First-principles data

Formula; Functional; Remark; Insulator density [g/cm³]; Insulator's optical permittivity
a-Si0.7B0.3O1.85–GaN interface; DFT-r2SCAN; a learned potential made the glass; 2.13; 2.11
amorphous Ta0.9La0.1O2.4 on GaN; DFT-r2SCAN; a learned potential made the glass; 7.07; 4.07
a-Al2Ba2O5–4H-SiC interface; DFT-r2SCAN; a learned potential made the glass; 4.29; 2.97
amorphous P2O5 on GaN; DFT-r2SCAN; a learned potential made the glass; 1.92; 1.99
a-Al0.9Sc0.1O1.5–GaN interface; DFT-r2SCAN; a learned potential made the glass; 2.88; 2.71